Simulation summary

Q: What does DFT (r2SCAN) give for cubic titanium trialuminide?
A: The unit-cell edge length a is 3.954 Å, the ρ_calc is 3.461 g/cm3, the mean nearest-neighbour distance is 2.796 Å and the mean Ti–neighbor distance (12 nearest neighbors) is 2.796 Å.
Experimentally, it has a = 3.972 Å (metastable L1_2, AuCu3 type, made by splat cooling). Experimentally, TiAl3 (D0_22, I4/mmm) has a density of 3.369 g/cm³.

Q: What does DFT (r2SCAN) give for a Cu-on-Ir substitution (Cu_Ir) (site 2 of 5) in Ru9Ir5 (P3m1, #156) (20% Cu substitution)?
A: The unit-cell edge length a is 2.707 Å, the lattice parameter c is 30.01 Å, the mean dopant-site bond length (CN = 12) is 2.680 Å and the change in cell volume per atom is -1.101 %.

Q: What does DFT (r2SCAN) give for MnAu5Al (P4/mmm)?
A: The unit-cell edge length a is 4.204 Å and the lattice parameter c is 6.991 Å.

Task: estimate the DFT (r2SCAN) result for a Rh-on-Cu substitution (Rh_Cu) in CaCu2O3 (Pmmn, #59) (25% Rh substitution).
Answer: unit-cell edge length a 3.881 Å, unit-cell edge length b 11.61 Å, lattice parameter c 3.190 Å, mean dopant-site bond length (CN = 4) 2.003 Å and change in cell volume per atom -1.497 %

Q: What does DFT (r2SCAN) give for a Ti-on-Nb substitution (Ti_Nb) in TaNb2W4Mo (Pmmm, #47) (on 1 of 8 sublattice sites)?
A: The unit-cell edge length a is 4.519 Å, the unit-cell edge length b is 4.540 Å, the lattice parameter c is 6.413 Å, the mean dopant-site bond length (CN = 8) is 2.774 Å and the change in cell volume per atom is -0.403 %.

Q: What does DFT (r2SCAN) give for a Pb-on-Sn substitution (Pb_Sn) in U2Ru2Sn (P4/mbm, #127) (on 1 of 6 sublattice sites)?
A: The unit-cell edge length a is 7.547 Å, the lattice parameter c is 3.460 Å, the mean dopant-site bond length (CN = 4) is 2.972 Å and the change in cell volume per atom is 0.352 %.

Q: What does DFT (r2SCAN) give for Ba2Au4Zn3Ga (P-4m2, #115)?
A: The unit-cell edge length a is 4.747 Å and the lattice parameter c is 10.08 Å.

Q: What does DFT (r2SCAN) give for ScRhAu2 (I4/mmm, #139)?
A: The unit-cell edge length a is 3.919 Å, the lattice parameter c is 8.665 Å, the ρ_calc is 13.52 g/cm3, the mean nearest-neighbour distance is 2.771 Å and the shortest nearest-neighbor distance is 2.771 Å.

Task: estimate the DFT (r2SCAN) result for La2InGa (P4/mmm, #123).
Answer: unit-cell edge length a 3.846 Å and lattice parameter c 7.805 Å

Q: What does DFT (r2SCAN) give for a Pb-on-Ti substitution (Pb_Ti) (site 2 of 4) in Ti4CrCN4 (R3m, #160) (on 1 of 16 sublattice sites)?
A: The unit-cell edge length a is 3.026 Å, the lattice parameter c is 36.94 Å, the mean dopant-site bond length (CN = 6) is 2.277 Å and the change in cell volume per atom is 2.813 %.

Task: estimate the DFT (r2SCAN) result for a Sb-on-Se substitution (Sb_Se) (6-fold site) in Rb2BaSn2Se4 (C2/m, #12) (on 1 of 12 sublattice sites).
Answer: unit-cell edge length a 18.68 Å, unit-cell edge length b 4.250 Å, lattice parameter c 8.980 Å, mean dopant-site bond length (CN = 2) 2.920 Å and change in cell volume per atom 0.123 %

Task: estimate the DFT (r2SCAN) result for antifluorite dicalcium stannide.
Answer: unit-cell edge length a 7.544 Å, ρ_calc 3.076 g/cm3, mean nearest-neighbour distance 3.267 Å and shortest nearest-neighbor distance 3.267 Å
Experimentally, Ca2Sn (Pnma) has a density of 3.47 g/cm³ (single crystal, 273 K).